Task: estimate the r²SCAN+rVV10 result for a C atom (in C6H16NSi; bonded to H, N and 2 C; one of 2 alike) of reacted SiH3(NiPr2) (split into C6H16NSi (on O) and H (on Hf)) on bare monoclinic HfO2(-111) (coverage 0.76 per nm²) (remark: other products may be lower).
Answer: bond length d(C-H) 1.09 angstrom, bond length d(C-N) 1.48 angstrom, bonded C–C distance 1.53 angstrom and perpendicular height above the outermost heavy atom of the adsorbate-free substrate 2.3 angstrom

Q: What does r²SCAN+rVV10 give for a C atom (in C3H9HfO3; bonded to 3 H and O; one of 3 alike) of the adsorbed product of the step O-H* + Hf(OMe)4 → O-Hf(OMe)3* + MeOH on (101) face of alpha-cristobalite SiO₂ carrying 4.9 hydroxyls per square nanometre as single silanols (surface coverage 0.61 nm⁻²) (remark: the product may have lower forms)?
A: The bond length d(C-H) is 1.09 angstrom, the bond length d(C-O) is 1.42 angstrom and the perpendicular height above the outermost heavy atom of the adsorbate-free substrate is 2.5 angstrom.

Q: What does r²SCAN+rVV10 give for a C atom (in C5H7O2; bonded to H and 2 C) of reacted acetylacetone (enol) (split into C5H7O2 (on Al and N) and H (on N)) on bare AlN(10-10) (coverage 1.08 per nm²) (remark: other products may be lower)?
A: The bond length d(C-H) is 1.08 angstrom, the d_min(C–C) is 1.34 angstrom, the maximum C–C bond length is 1.52 angstrom and the perpendicular height above the outermost heavy atom of the adsorbate-free substrate is 2.3 angstrom.

Task: estimate the r²SCAN+rVV10 result for a C atom (in C6H14N; bonded to 3 H and C; one of 4 alike) of the adsorbed product of the step SiH3(NiPr2) → SiH3* + NiPr2* on bare Ru(0001) surface (surface coverage 0.99 nm⁻²) (remark: the product may have lower forms).
Answer: bond length d(C-H) 1.09 angstrom, bonded C–C distance 1.53 angstrom and perpendicular height above the outermost heavy atom of the adsorbate-free substrate 4.1 angstrom

Task: estimate the r²SCAN+rVV10 result for a C atom (bonded to 3 H and C) of gaseous propionic acid (EtCOOH) (free molecule).
Answer: bond length d(C-H) 1.09 angstrom and bonded C–C distance 1.52 angstrom

Task: estimate the r²SCAN+rVV10 result for a C atom (bonded to 3 H and N; one of 3 alike) of intact adsorbed NMe3 on bare CoSi2(111), ending in a Si-Co-Si trilayer (coverage 0.91 per nm²).
Answer: bond length d(C-H) 1.09 angstrom, bond length d(C-N) 1.48 angstrom and perpendicular height above the outermost heavy atom of the adsorbate-free substrate 2.6 angstrom

Q: What does r²SCAN+rVV10 give for a C atom (bonded to 3 H and C; one of 2 alike) of intact adsorbed acetylacetone (enol) on hydroxylated m-ZrO₂(1̄11) slab with 4.5 bridge-bonded OH per nm² of surface (surface coverage 0.75 nm⁻²) (remark: at best metastable, as a reacted form is lower; a bond of the surface opens)?
A: The bond length d(C-H) is 1.09 angstrom, the bonded C–C distance is 1.52 angstrom and the perpendicular height above the outermost heavy atom of the adsorbate-free substrate is 2.4 angstrom.

Task: estimate the r²SCAN+rVV10 result for a C atom (bonded to 3 H and O) of intact adsorbed MeOH on bare Co(0001) surface (surface coverage 1.19 nm⁻²).
Answer: bond length d(C-H) 1.09 angstrom, bond length d(C-O) 1.44 angstrom and perpendicular height above the outermost heavy atom of the adsorbate-free substrate 3.1 angstrom